crystal & space group & system & functional & remark & result \\
\hline
Ta4NiIr7 & C2/m, No. 12 & biaxial ε∥ = +2%, (001) plane & r²SCAN+rVV10+SOC & - & average volume per atom 15 Å³ per atom \\
ZnGa2STe3 & P1, No. 1 & - & PBEsol+D3(BJ) & - & directional harmonic mean hole mass ⟨1/mh*⟩⁻¹ 0.231 mₑ \\
BaAg4Sb2 & R-3m & - & r2SCAN meta-GGA & - & average volume per atom 25 Å³ per atom \\
GaAl2NP2 & P3m1, No. 156 & - & DFT-LDA & doubtful: it includes the strain energy of another functional's geometry & formation energy -0.5 eV/atom \\
ruthenium tetraoxide & I-42m, No. 121 & 6 GPa & vdW-DF3-opt2 & - & calculated band gap 1.8 eV \\
ordered Hf0.5Zr0.25Ti0.25SSe & P1, No. 1 & - & r²SCAN+D3(BJ) & - & density 5.642 g/cm³; ⟨dNN⟩ 2.529 Å; lattice parameter along the a axis 7.018 Å; cell parameter along the b axis 7.020 Å; cell parameter along the c axis 7.300 Å; mean interatomic distance between zirconium and its 6 nearest neighbouring atoms 2.615 Å \\
MgAuAl & Cmcm, No. 63 & - & r2SCAN meta-GGA & - & electron-phonon coupling constant λ 0.534; mean free path of electrons at 300 K 10.31 nm \\
ordered RbBeBr2.5Cl0.5 & Cm, No. 8 & - & r2SCAN meta-GGA & - & CBM effective mass 0.39 mₑ \\